Calculations on AuCu4Ag2In2 [C2/m] with LDA (remark: doubtful: the cell and its end members may not have kept one structure) yield an enthalpy of mixing ΔH$_{mix}$ from the C2/m end members AuAg$_{6}$In$_{2}$ and AuCu$_{6}$In$_{2}$ of 40.09 meV per atom.